Simulation summary

With ωB97M-V//PBE0-D3(BJ), we obtain for the gas-phase reaction SiF3(NEt2) → SiF3(NHEt) + C2H4 (remark: not checked against measurements) an enthalpy of activation at 298 K (one step) of 309.9 kJ/mol, a one-step activation free energy at 298 K and 1 bar of 310 kJ/mol, a one-step activation free energy at 500 K and 1 bar of 309 kJ/mol and a one-step activation free energy at 700 K and 1 bar of 308 kJ/mol.
With ωB97M-V//ωB97X-D3(BJ), we obtain for the gas-phase reaction HfI4 + cyclo[NHSiH2NHSiH2] → Hf(NHSiH2NHSiH2I)I3 (second reactant: a molecular model of a silazane ring of two Si; surface modeled: silicon nitride) (remark: not checked against measurements; a structure keeps a stray imaginary mode) an enthalpy of activation at 298 K (singlet pathway, from separated reactants) of -16.3 kJ/mol.